DFT results

According to HISS, the Bi_{Sn} defect in YIn2SnSe4 in P2/m (substituted fraction x = 1/4) has a DOS within ~0.4 eV of EF of 0.170 states/eV per atom.

According to HSE06, Sb substituting for Ge in La3Pt3Ge in P-1 (1 in 4) has a DOS within ~0.4 eV of EF of 0.572 states/eV per atom.

At the SG4 level, a neutral Si vacancy (next to 2 Si) in La3PtSi3 in P-1 (28-atom cell) shows a DOS within ~0.4 eV of EF of 0.798 states/eV per atom.

At the LDA level, Zr3Ga3Al in C2/m shows a DOS within ~0.4 eV of EF of 0.518 states/eV per atom.

At the N12 level, La6PdIn2 in P-62m shows a DOS within ~0.4 eV of EF of 1.524 states/eV per atom.

At the PBEsol level, the In_{Si} defect in Ca2Pt6Si3 in P31m (substituted fraction x = 1/9) shows a DOS within ~0.4 eV of EF of 0.393 states/eV per atom.

At the HSEsol level, a neutral La-on-Ag antisite (next to 6 Ag, 3 Ba, 4 Ca and 1 La) in BaCa2LaAg4 in R-3m (32-atom cell) shows a DOS within ~0.4 eV of EF of 0.604 states/eV per atom.

According to HSE06, Ga substituting for Al in Ti2WAl in P4/mmm (1 in 8) has a DOS within ~0.4 eV of EF of 0.428 states/eV per atom.